DFT results

r²SCAN run on titanium nitride/beryllium telluride (001) finished: interface energy = 1.40 J/m²
HSE run on Ga_Si substitutional defect at the Ti3SiC2(0001)//4H-SiC(0001) interface, 3.05×10¹⁴/cm² (remark: the reference site may not be converged; a lone dopant may differ; an idealized interface; the same calculation in r2SCAN failed its lab check on Si and Ge) finished: segregation energy (from the interior of 4H-SiC) = -1.30 eV, segregation energy (from the interior of Ti3SiC2) = 1.34 eV, partition energy (inside Ti3SiC2 less inside 4H-SiC) = -2.64 eV
r²SCAN+rVV10 run on cadmium telluride (100) [F-43m] with a Mn2Au(001) [I4/mmm] overlayer finished: shortest distance across = 2.67 Å, interface dipole = -1.38 eV
r²SCAN+rVV10 run on nickel(001)–yttrium orthoaluminate (100) interface finished: spacing = 1.64 Å